Computed values

With r2SCAN, we obtain for La2RuIr3As4 [P-4m2, No. 115] a calculated energy gap including spin-orbit interaction of 0.00 eV.
Calculations on the 121Sb Mössbauer spectrum of KMgAlSb2 [C2/m, No. 12] with r2SCAN+rVV10 yield a mean isomer shift δ with respect to InSb of 0.91 mm/s.
Calculations on MgSe2 [R-3m, No. 166] with r2SCAN yield an electron effective mass mn* (density of states) of 0.14 m_0, an effective density of states for electrons at T = 300 K of 1.4e+18 cm^-3, an energy offset of the second conduction band from the first of 2.74 eV, an effective hole mass of 0.58 m_0, a mdh* of 3.2 m_0 and an effective density of states in the valence band at 300 K of 1.4e+20 cm^-3.
With r2SCAN, we obtain for ordered Hf0.5Zr0.5Pt [Amm2, No. 38] a Zr quadrupolar coupling constant CQ (absolute value) of 5.05 MHz and a Zr NQR frequency ν_NQR (highest line) of 1.35 MHz.